DFT results

SrV3O7 (space group Pmmn); vdW-DF; largest spin moment on one atom: 0.991 μB
MnI₂O₆ (space group P2₁), N_O defect (site 6 of 6), 4.17% N; hybrid DFT (HSE06) (remark: not the ground state; doubtful); calculated widest gap near the Fermi level: 1.791 eV
IrSbAs (space group P21/c), (110) surface, 8.5 Å film; DFT (r2SCAN); surface energy: 1.63 J/m2
Zn₂SrK₂S₄ (space group C2/m); DFT (r2SCAN); volume: 25.6 Å³/atom
Ta2CrMn3 (space group R-3m), V substituting for Ta, 1 in 8; DFT (r2SCAN) (remark: doubtful); lattice constant a: 4.955 Å; lattice constant c: 11.59 Å; mean distance from the doped site to its 16 nearest neighbours: 2.874 Å; change in volume per atom: -1.205 %
Sc₂YN₃ (space group P2₁/m), (100) facet, 16.9 Å film; mTASK; electron affinity: 0.65 eV
In₂MgSr₈ (space group Immm), (001) facet, 16.1 Å film; r2SCAN+D3(BJ); work function: 2.88 eV
Mg₂SiO₄ (space group Fd3̄m), Au_Si defect, 1 in 8; DFT (r2SCAN); net spin moment of the cell: 3 μB; largest spin moment on one atom: 1.005 μB
LaScNiP2 (space group P63mc); DFT-PBEsol; lowest optical phonon at the zone centre (negative if imaginary): 81.13 cm⁻¹
BaCo2Ga5 (space group Immm), (100) surface, 6.1 Å film; DFT (r2SCAN); mean distance to the nearest neighbour: 2.442 Å; distance between the film's outermost nuclei: 4.967 Å; shortest distance between two atoms: 2.257 Å
InZr₂Mg (space group I4/mmm), (100) facet, 8.7 Å film; r2SCAN+SOC (remark: doubtful: it includes the strain energy of another functional's geometry); surface energy: 1.45 J/m2
Sc₃As₂Te (space group P6₃/mmc), V_As (q = 0) defect, 48-atom cell, from the pure elements; TM (remark: doubtful: it includes the strain energy of another functional's geometry); formation energy: 4.01 eV
AlPd₇Ge₂ (space group I4/mmm), Al_Ge (q = 0) defect, 30-atom cell; r2SCAN+D3(BJ); density of states within about 0.4 eV of the Fermi level: 0.268 states/eV per atom
Y3Pd2Zn (space group P-3m1), (10-10) surface, 12.8 Å film; r2SCAN+rVV10; work function: 3.33 eV
LaBaNO (space group R3m), Liᵢ (q = 0) defect, 28-atom cell, from the pure elements; r2SCAN+D4; formation energy: 1.04 eV
SnInAg₅ (space group C2/c), V_In (q = 0) defect, 28-atom cell, from the pure elements; DFT (r2SCAN); formation energy: 0.95 eV